Simulation summary

bare Si(100), with buckled dimers (p(2×2)), reaction SiH3Cl → SiH3* + Cl*, 1.18 nm² cell / rev-vdW-DF2//r²SCAN+rVV10 (remark: r2SCAN+rVV10 missed its lab check on barriers; a lower path may exist) / surface reaction barrier starting from the adsorbed state 0.21 eV / energy of the transition state with respect to the separated reactants -0.27 eV
amorphous SiO2 surface with 4.1 OH nm⁻², etch step (*O)3Si(OH) + SF4(g) → (*O)3SiF + SF3(OH)(g) (SF4 replacing OH), site with one Si atom initially bonded to four O atoms (1.59, 1.61, 1.64, 1.65 Å), 1.45 nm² surface cell / ωB97M-V//r²SCAN+rVV10 with a CCSD(T) cluster correction (remark: r2SCAN+rVV10 missed its lab check on barriers; one patch of a glass that a learned potential made; one site of one small amorphous model; the surface is metastable, as it has a lower form) / E(TS) − E(adsorbed state) 1.26 eV / E_TS − E_separated reactants 0.82 eV / reverse barrier from the adsorbed products 1.47 eV
a-HfO2 with a surface OH coverage of 6.7 per nm², reaction HfCl4 → HfCl3* + Cl*, lateral cell area: 1.19 nm² / ωB97M-V//r²SCAN+rVV10 (remark: r2SCAN+rVV10 missed its lab check on barriers; one patch of a glass that a learned potential made) / surface reaction barrier starting from the adsorbed state 0.46 eV / energy of the transition state with respect to the separated reactants -2.55 eV